DFT results

Crystal  Case  Theory  Remark  Result
c(2×2)-Cl phase on Cu(100), half a monolayer in the fourfold hollow sites  RuO4 adsorbed, lateral cell area: 1.01 nm²  RPBE//r2SCAN+rVV10  not checked against measurements  adsorption energy for molecular (undissociated) adsorption, negative if favorable 0.20 eV
a-WO₃ with 4.1 OH/nm² (W native oxide model)  HfCl4 adsorbed on a full inhibitor layer of trimethoxy(propyl)silane (bound by Si(nPr)(OMe)3 + H* → SiC5H13O2* + CH4O; 2.0 per nm²), less one molecule per cell,, lateral cell area: 1.46 nm²  transition-state theory on rev-vdW-DF2//r2SCAN+rVV10  not checked against measurements; one patch of a glass that a learned potential made; with estimated vibrations  Arrhenius activation energy E_a,des for desorption of the intact molecule, T = 250 °C 1.31 eV; log10 of the rate constant for non-dissociative desorption in s⁻¹ at 150 °C 2.2; log10 of the rate constant for non-dissociative desorption in s⁻¹ at 250 °C 5.2; log10 of the rate constant for non-dissociative desorption in s⁻¹ at 350 °C 7.2
methylated amorphous SiO2 (a model of SiOCH), with 2.8 Si-CH3 and 1.4 OH per nm²  reaction O-H* + Ru(tmm)(CO)3 → O-Ru(CO)3(tmm·H)* (Ru(tmm)(CO)3 = tricarbonyl(trimethylenemethane)ruthenium) at a full inhibitor layer of 1,3-diisopropylimidazol-2-ylidene (bound by IiPr + H* → C9H17N2*; 0.7 per nm²), 1.45 nm² cell, gas at 10 Pa  transition-state theory on rev-vdW-DF2//r2SCAN+rVV10  not checked against measurements; one patch of a glass that a learned potential made; the slab may have a lower form; with estimated vibrations  log10 of the rate constant from the adsorbed state in s⁻¹ at 250 °C -11.8
clean TiN(100) surface  reaction [C6H6N]* + WOCl4 → Cl* + [C6H6N]WOCl3 at a full inhibitor layer of aniline (bound by aniline → C6H6N* + ½ H2; 4.5 per nm²), at a gas pressure of 10 Pa, in a 1.78 nm² simulation cell  transition-state theory on optB88-vdW//r2SCAN+rVV10  not checked against measurements; from a constrained structure, not a true saddle; the adsorbed precursor is ionized, so this holds only at about one per cell; the top may be a constrained point on the way into the layer; with estimated vibrations  Arrhenius activation energy for reaction from the adsorbed state (400 °C) 1.77 eV; log10 of the rate constant from the adsorbed state in s⁻¹ at 400 °C -2.1
clean (0001) surface of ruthenium  reaction [C12H28NSi]* + Ru(EtCp)2 → EtCp* + [C12H28NSi]Ru(EtCp)* (Ru(EtCp)2 = bis(ethylcyclopentadienyl)ruthenium) at a full inhibitor layer of (dimethylamino)dimethyl(octyl)silane (bound by SiMe2(nOct)(NMe2) → SiC12H28N* + ½ H2; 1.9 per nm²), at a gas pressure of 10 Pa, in a 1.57 nm² simulation cell  transition-state theory on optB88-vdW//r2SCAN+rVV10  not checked against measurements; from a constrained structure, not a true saddle; the final products' energy is unknown; with estimated vibrations  log10(net TOF / s⁻¹) at 150 °C, without competing reactions -39.4; log10(net TOF / s⁻¹) at 250 °C, without competing reactions -30.5; log10(net TOF / s⁻¹) at 350 °C, without competing reactions -25.8
bare Co(0001)  reaction RuCpEt(CO)2 → C9H9O2Ru* + H* (by C-H scission; RuCpEt(CO)2 = dicarbonyl(cyclopentadienyl)(ethyl)ruthenium), 0.84 nm² cell  r2SCAN+rVV10  -  q_Bader of the reacting Co atom at the transition state 0.26 e; q_Bader of the reacting C atom at the transition state -0.30 e; q_Bader of the reacting H atom at the transition state -0.16 e
amorphous TiO₂ with 4.1 OH/nm² after O-H* + Mo(cht)(CO)₃ → O-Mo(CO)₃(cht·H)*  reaction Mo(CO)3(cht·H)* + H2 → Mo(CO)2(cht·H)(H2)* + CO, lateral cell area: 1.46 nm²  ωB97M-V//r2SCAN+rVV10  not checked against measurements; a lower path may exist; one patch of a glass that a learned potential made; the ligand could probably leave far faster unaided  activation barrier relative to the adsorbed state 0.77 eV; ΔE_TS (vs. separated reactants) 0.63 eV
F-terminated amorphous HfO₂ (6.7 F nm⁻²)  reaction Ru(dmbd)(CO)3 → Ru(dmbd)(CO)2* + CO (Ru(dmbd)(CO)3 = tricarbonyl(2,3-dimethylbutadiene)ruthenium), lateral cell area: 1.19 nm²  r2SCAN+rVV10  one patch of a glass that a learned potential made; the slab has a lower form  length of the new Ru-F bond in the product 2.28 Å
H/Si₀.₅Ge₀.₅(100)-(2×1) (two H per dimer, one on each atom)  reaction Si-H* + MoOCl4 → Si-Cl* + MoHOCl3, lateral cell area: 1.22 nm²  HSE06-D3(BJ)//r2SCAN+rVV10  not checked against measurements; one random arrangement of the alloy  final-state energy with products adsorbed, relative to reactants at infinite separation -0.87 eV; net reaction energy with reactants and products at infinite separation -0.43 eV; desorption energy of the gaseous by-product 0.44 eV
amorphous Si₃N₄ with 4.3 NH₂ and 4.3 NH per 100 Å² of surface  reaction N-[C6H12BO2]* + Hf(NMe2)4 → N-Hf(NMe2)3* + [C6H12BO2]NMe2 (Hf(NMe2)4 = tetrakis(dimethylamido)hafnium) at a full inhibitor layer of pinacolborane (bound by HBpin + H* → BC6H12O2* + H2; 1.7 per nm²), at a gas pressure of 10 Pa, in a 1.16 nm² simulation cell  transition-state theory on ωB97M-V//r2SCAN+rVV10  not checked against measurements; its edge-sharing tetrahedra may be unusually reactive; one patch of a glass that a learned potential made; the slab has a lower form; with estimated vibrations  log10(net TOF / s⁻¹) at 150 °C, without competing reactions -19.3; log10(net TOF / s⁻¹) at 250 °C, without competing reactions -17.2; log10(net TOF / s⁻¹) at 350 °C, without competing reactions -15.8
OH-terminated hexagonal La₂O₃(0001) at a coverage of 10.0 OH nm⁻²  HfCl4 adsorbed on a full inhibitor layer of aniline (bound by aniline + OH* → C6H6N* + H2O; 3.3 per nm²), less one molecule per cell,, at a gas pressure of 10 Pa, in a 1.20 nm² simulation cell  transition-state theory on r2SCAN+rVV10  not checked against measurements; the slab has a lower form; the surface has many forms, and lower ones may exist; with estimated vibrations  log10 of the equilibrium fractional coverage of the molecular (non-dissociated) precursor state at 250 °C, ignoring its reactions 0.0
bare cubic TaN(100), distorted  bis(tert-butylimido)bis(dimethylamido)molybdenum adsorbed, lateral cell area: 1.54 nm²  r2SCAN+rVV10  a structure isn't fully relaxed; the adsorbed molecule has a nearly broken bond; the ideal slab's distortion is peculiar to this cell  minimum N(molecule)–Ta(surface) distance 1.90 Å; minimum Mo(molecule)–N(surface) distance 2.12 Å; percentage elongation of the most stretched Mo-N bond of the adsorbate 25 %; adsorbate net charge from Bader analysis -1.76 e
F-terminated amorphous Al₂O₃ (7.2 F nm⁻²)  bis(ethylcyclopentadienyl)ruthenium adsorbed on a full inhibitor layer of (dimethylamino)trimethylsilane (bound by SiMe3(NMe2) → SiMe3(NMe2)*; 0.9 per nm²), lateral cell area: 1.11 nm²  r2SCAN+rVV10  not checked against measurements; crowded by its periodic images; one patch of a glass that a learned potential made; the slab has a lower form  adsorption energy for molecular (undissociated) adsorption, negative if favorable -1.04 eV
clean NiAl(110) surface  reaction Ru(dmbd)(CO)3 → C9H9O3Ru* + H* (by C-H scission; Ru(dmbd)(CO)3 = tricarbonyl(2,3-dimethylbutadiene)ruthenium), lateral cell area: 0.92 nm²  r2SCAN+rVV10  this method missed its lab check on barriers; other bonds change too  ΔE_TS (vs. separated reactants) -0.62 eV
Si(100)-(2×1), with one OH and one H on each dimer, and every OH on the same side of the row  reaction Si-H* + Ru(tmm)(CO)3 → Si-Ru(CO)3(tmm·H)* (Ru(tmm)(CO)3 = tricarbonyl(trimethylenemethane)ruthenium) at a full inhibitor layer of (dimethylamino)trimethylsilane (bound by SiMe3(NMe2) + H* → SiC3H9* + C2H7N; 3.4 per nm²), less one molecule per cell,, 1.18 nm² cell, gas at 10 Pa  transition-state theory on r2SCAN+rVV10  not checked against measurements; with estimated vibrations  log₁₀ of the Arrhenius prefactor for the surface reaction starting from the adsorbed state, in s⁻¹, at 250 °C 12.4; log10 of the rate constant from the adsorbed state in s⁻¹ at 250 °C -15.5
bare Mo(110)  Mo(CO)6 adsorbed on a full inhibitor layer of diethyl sulfide (bound by Et2S → C2H5S* + C2H5*; 2.6 per nm²), 1.54 nm² cell, gas at 10 Pa  transition-state theory on optB88-vdW//r2SCAN+rVV10  not checked against measurements; with estimated vibrations  log10 of the equilibrium fractional coverage of the molecular (non-dissociated) precursor state at 250 °C, ignoring its reactions -7.0
clean (110) surface of tungsten  reaction HfCl4 → HfCl3* + Cl* at a full inhibitor layer of butylsilane (bound by SiH3(nBu) → SiC4H11* + ½ H2; 4.7 per nm²), at a gas pressure of 10 Pa, in a 1.48 nm² simulation cell  transition-state theory on rev-vdW-DF2//r2SCAN+rVV10  not checked against measurements; from a constrained structure, not a true saddle; other bonds change too; the product can fall back, so it assumes a further step that takes 1 s; the top may be a constrained point on the way into the layer; with estimated vibrations  log10(net TOF / s⁻¹) at 150 °C, without competing reactions -19.7; log10(net TOF / s⁻¹) at 250 °C, without competing reactions -18.6; log10(net TOF / s⁻¹) at 350 °C, without competing reactions -17.9
hydroxylated wurtzite ZnO(0001) (5.6 bridging OH/nm²)  reaction RuCp2 → Ru(C5H5)* + C5H5* (RuCp2 = bis(cyclopentadienyl)ruthenium), lateral cell area: 1.08 nm²  rev-vdW-DF2//r2SCAN+rVV10  not checked against measurements; the polar slab has an unscreened field  final-state energy with products adsorbed, relative to reactants at infinite separation 0.87 eV
amorphous Ta2O5 with 4.7 OH per nm², carrying the product of O-H* + Ru(acac)3 → O-Ru(acac)2* + Hacac  reaction Ru(acac)2* + H2 → RuH(acac)* + Hacac, at a gas pressure of 10 Pa, in a 1.27 nm² simulation cell  transition-state theory on HSE06-D3(BJ)//r2SCAN+rVV10  not checked against measurements; a higher saddle may lie on the way; a structure isn't fully relaxed; an unconfirmed saddle; from a constrained structure, not a true saddle; one patch of a glass that a learned potential made; the slab has a lower form  log10 of the reaction probability at 250 °C -9.6
non-crystalline RuO₂ skin on Ru(0001) carrying 3.8 OH groups per nm² (native oxide of ruthenium, modelled)  reaction C3H9OSi* + H2 → C3H10OSi + H* at a full inhibitor layer of (dimethylamino)trimethylsilane (bound by SiMe3(NMe2) + H* → SiC3H9* + C2H7N; 2.5 per nm²), at a gas pressure of 10 Pa, in a 1.57 nm² simulation cell  transition-state theory on rev-vdW-DF2//r2SCAN+rVV10  r2SCAN+rVV10 missed its lab check on layers' densities and losses; its electronic state is in doubt; one patch of a glass that a learned potential made; with estimated vibrations  E_A (Arrhenius) for volatile product desorption at 250 °C 1.14 eV; lg(k_des/s⁻¹) for gaseous product desorption, T = 250 °C 7.5
amorphous InGaZnO₄ with 6.9 OH/nm²  reaction O-H* + HfCp(NMe2)3 → O-Hf(C5H5)(NMe2)2* + HNMe2 (HfCp(NMe2)3 = (cyclopentadienyl)tris(dimethylamido)hafnium), lateral cell area: 1.16 nm²  rev-vdW-DF2//r2SCAN+rVV10  r2SCAN+rVV10 missed its lab check on barriers; a lower path may exist; one patch of a glass that a learned potential made; the slab has a lower form  activation barrier relative to the adsorbed state 1.05 eV; ΔE_TS (vs. separated reactants) -1.08 eV
NH₂/OH/NH-terminated amorphous Si₂N₂O (1.7, 3.4 and 3.4 groups/nm², respectively)  reaction O-H* + Hf(OtBu)4 → O-Hf(OtBu)3* + tBuOH (Hf(OtBu)4 = tetrakis(tert-butoxo)hafnium), lateral cell area: 1.18 nm²  r2SCAN+rVV10  this method missed its lab check on barriers; a lower, reacted state exists; crowded by its periodic images; its edge-sharing tetrahedra may be unusually reactive; one patch of a glass that a learned potential made; the slab has a lower form  activation barrier relative to the adsorbed state 0.34 eV
pristine Si–Co–Si trilayer-terminated CoSi₂(111)  HfCl4 adsorbed on a full inhibitor layer of butanethiol (bound by BuSH → C4H9S* + H*; 3.6 per nm²), lateral cell area: 1.10 nm²  transition-state theory on optB88-vdW//r2SCAN+rVV10  not checked against measurements; with estimated vibrations  log10 of the rate constant for non-dissociative desorption in s⁻¹ at 150 °C 11.2; log10 of the rate constant for non-dissociative desorption in s⁻¹ at 250 °C 12.2; log10 of the rate constant for non-dissociative desorption in s⁻¹ at 350 °C 12.9
clean (111) surface of platinum  reaction Ru(EtCp)(dmpd) → Ru(EtCp)* + dmpd* (Ru(EtCp)(dmpd) = (2,4-dimethylpentadienyl)(ethylcyclopentadienyl)ruthenium), at a gas pressure of 10 Pa, in a 1.07 nm² simulation cell  transition-state theory on optB88-vdW//r2SCAN+rVV10  r2SCAN+rVV10 missed its lab check on sticking probabilities; a higher saddle may lie on the way; crowded by its periodic images; its electronic state is in doubt; the adsorbed molecule has a nearly broken bond; the saddle may be that of another motion; with estimated vibrations  log10 of the rate constant from the adsorbed state in s⁻¹ at 250 °C 2.7